| crystal | case | theory | remark | E$_{FS}$ − E(DB⁰) − E(H$_{2}$, gas) [eV] |
|---|---|---|---|---|
| twofold-coordinated N with a dangling bond (bonded to two Si) near Si$_{3}$N$_{4}$/GaN interfaces on polar GaN faces | 1.8 Å into the amorphous Si3N4 from interface 2, the N face, (000-1), of GaN against Si3N4, total charge 0, reaction: among the atoms of N• + H2, a step that breaks N-H and N-H and forms N-H | r2SCAN+rVV10 | one path at one site in one model; the products have a lower arrangement; not checked against measurements | -0.12 |
| O_3≡Si• defect near the SiO$_{2}$/Si(001) interface (model 2) | 2.6 Å into the amorphous SiO2 from interface 1, total charge 0, reaction: Si• + H2 → Si-H + H | r2SCAN | one path at one site in one model; the products have a lower arrangement; the same calculation in HSE06 missed its lab check | 0.43 |